{"formula": "clean monoclinic ZrO₂(1̄11) surface", "case": "surface Zr atom (bonded to 6 O, and to O of the adsorbate; 1.4 Å below the adsorbate-free surface's top heavy atom; one of 3 alike) beside intact adsorbed Mo(CO)6, coverage 0.75 per nm²", "xc": "r²SCAN ΔSCF on r²SCAN+rVV10 geometries", "remark": "its lab check passed, but had no case like this; less sure, as electrons probably drifted into a level that the hole pulls down; less sure for a transition metal in a compound", "XPS chemical shift of Zr 3d5/2 from the substrate component [eV]": 0.01, "final-state relaxation term in BE(Zr 3d5/2) − BE(substrate Zr 3d5/2) [eV]": -0.02}
{"formula": "amorphous SiO2 with 4.1 OH per nm²", "case": "Zr atom (bonded to 4 Cl, and to 2 O of the surface) of intact adsorbed ZrCl4, coverage 0.69 per nm²", "xc": "HSE06 ΔSCF on r²SCAN+rVV10 geometries", "remark": "not checked against measurements; one small patch, and a learned potential made the glass; the surface is metastable, as it has a lower form; less sure for a transition metal in a compound", "Zr 3d5/2 binding energy shift relative to Zr bonded to 4 Cl in gas-phase ZrCl₄ [eV]": -1.16}
{"formula": "hydroxylated α-Al₂O₃(0001) (15.3 bridging OH/nm²)", "case": "Zr atom (in C6H18N3Zr; bonded to 3 N, and to 3 O of the surface) of the adsorbed product of the step O-H* + Zr(NMe2)4 → O-Zr(NMe2)3* + HNMe2, coverage 0.73 per nm²", "xc": "r²SCAN ΔSCF on r²SCAN+rVV10 geometries", "remark": "not checked against measurements; the product may have lower forms; less sure for a transition metal in a compound", "core-level Zr 3d5/2 binding-energy shift (relative to Zr bonded to 4 N in gaseous Zr(NMe2)4) [eV]": -0.66, "initial-state part of the Zr 3d5/2 shift (relative to Zr bonded to 4 N in gaseous Zr(NMe2)4) [eV]": -0.02, "final-state (screening) part of the Zr 3d5/2 shift (relative to Zr bonded to 4 N in gaseous Zr(NMe2)4) [eV]": -0.64}